DFT results

[optB88-vdW] V₃Rh₂Pt (space group P4/mmm, no. 123), (110) surface plane, 3.8 Å film: D(E) averaged from about 0.2 eV below to about 0.2 eV above E_F = 1.360 states/eV per atom